Calculated properties

Pb$_{2}$HgBr$_{4}$ (110) surface (No. 12), film 8.4 angstroms in thickness | DFT (r2SCAN) | surface energy γ 0.14 J/m²
Pt$_{3}$Te$_{2}$ (10$\bar{1}$1) surface (No. 155), film 14.1 angstroms in thickness | SCAN+rVV10 (remark: doubtful: it includes the strain energy of another functional's geometry) | surface energy γ 0.90 J/m²